Relaxed structures from a DFT study of the reaction CH3CH(CH3)OH* → CH3CH(CH2)OH* + H* on Ru(0001) precovered with 1.3 cod per nm²

They can include metastable forms and reference structures, such as a clean host or a free molecule. Learned potentials proposed many of the starting structures, and made any amorphous part.

A slab (C16H24Ru100), relaxed in rev-vdW-DF2 with the first 50 atoms held:
140
Lattice="13.5531 0 0 -6.7765 11.7373 0 0 0 25" pbc="T T F"
Ru 0 1.565 6
Ru 2.711 1.565 6
Ru 5.421 1.565 6
Ru 8.132 1.565 6
Ru 10.842 1.565 6
Ru -1.355 3.912 6
Ru 1.355 3.912 6
Ru 4.066 3.912 6
Ru 6.777 3.912 6
Ru 9.487 3.912 6
Ru -2.711 6.26 6
Ru 0 6.26 6
Ru 2.711 6.26 6
Ru 5.421 6.26 6
Ru 8.132 6.26 6
Ru -4.066 8.607 6
Ru -1.355 8.607 6
Ru 1.355 8.607 6
Ru 4.066 8.607 6
Ru 6.776 8.607 6
Ru -5.421 10.955 6
Ru -2.711 10.955 6
Ru 0 10.955 6
Ru 2.711 10.955 6
Ru 5.421 10.955 6
Ru 1.355 0.782 8.138
Ru 4.066 0.782 8.138
Ru 6.777 0.782 8.138
Ru 9.487 0.782 8.138
Ru 12.198 0.782 8.138
Ru 0 3.13 8.138
Ru 2.711 3.13 8.138
Ru 5.421 3.13 8.138
Ru 8.132 3.13 8.138
Ru 10.843 3.13 8.138
Ru -1.355 5.477 8.138
Ru 1.355 5.477 8.138
Ru 4.066 5.477 8.138
Ru 6.777 5.477 8.138
Ru 9.487 5.477 8.138
Ru -2.711 7.825 8.138
Ru 0 7.825 8.138
Ru 2.711 7.825 8.138
Ru 5.421 7.825 8.138
Ru 8.132 7.825 8.138
Ru -4.066 10.172 8.138
Ru -1.355 10.172 8.138
Ru 1.355 10.172 8.138
Ru 4.066 10.172 8.138
Ru 6.777 10.172 8.138
Ru 0.018 1.553 10.256
Ru 2.694 1.551 10.262
Ru 5.427 1.565 10.266
Ru 8.128 1.581 10.282
Ru 10.821 1.569 10.263
Ru -1.353 3.912 10.261
Ru 1.347 3.897 10.282
Ru 4.047 3.919 10.273
Ru 6.791 3.9 10.264
Ru 9.468 3.909 10.263
Ru -2.714 6.258 10.269
Ru -0.004 6.262 10.27
Ru 2.71 6.267 10.266
Ru 5.409 6.26 10.28
Ru 8.127 6.251 10.279
Ru -4.07 8.609 10.264
Ru -1.356 8.606 10.277
Ru 1.354 8.604 10.276
Ru 4.064 8.612 10.267
Ru 6.777 8.602 10.271
Ru 0 10.946 10.27
Ru 5.426 10.947 10.263
Ru -5.428 10.975 10.272
Ru -2.716 10.951 10.26
Ru 2.71 10.954 10.268
Ru 4.078 0.724 12.338
Ru 9.527 0.721 12.322
Ru 12.188 0.777 12.333
Ru 10.839 3.111 12.342
Ru -0.033 3.191 12.322
Ru 5.423 3.173 12.334
Ru -1.312 5.485 12.323
Ru 1.345 5.486 12.329
Ru 4.033 5.5 12.33
Ru 6.745 5.537 12.328
Ru -2.724 7.833 12.331
Ru -0.009 7.818 12.338
Ru 2.719 7.827 12.338
Ru 5.43 7.813 12.33
Ru 8.131 7.823 12.326
Ru -4.023 10.11 12.326
Ru -1.335 10.147 12.322
Ru 1.364 10.154 12.337
Ru 4.034 10.166 12.323
Ru 6.783 0.752 12.361
Ru 2.679 3.166 12.366
Ru 9.455 5.514 12.376
Ru 6.786 10.137 12.371
Ru 1.363 0.776 12.821
Ru 8.126 3.127 12.827
H 12.17 0.555 14.186
H 4.146 0.96 14.162
H 2.963 2.947 14.235
H 5.388 2.979 14.183
H 10.906 3.378 14.163
H 9.769 5.336 14.226
H 6.547 10.351 14.247
C -0.24 0.765 14.328
C 2.989 0.782 14.313
H 6.565 1 14.268
C 6.536 3.16 14.334
C 9.75 3.178 14.32
C 7.257 1.905 14.431
C 2.265 2.035 14.399
C 9.036 4.438 14.382
C -6.288 11.25 14.4
H 6.059 5.144 14.934
H -3.304 10.549 14.945
H 10.222 1.216 14.986
H -0.683 2.752 14.95
C -0.107 1.894 15.338
C 6.662 4.304 15.327
C -3.907 11.393 15.328
C 9.633 2.073 15.357
C 8.106 4.779 15.542
C 8.191 1.605 15.597
C 1.341 2.346 15.572
C -5.349 10.921 15.557
H 8.108 5.871 15.685
H -5.35 9.831 15.711
H 8.192 0.52 15.781
H 1.353 3.431 15.754
H -0.587 1.601 16.294
H 10.108 2.394 16.306
H 6.196 4.017 16.29
H -3.435 11.698 16.284
H 1.757 1.869 16.477
H 7.773 2.077 16.504
H 8.528 4.34 16.464
H -5.766 11.369 16.476
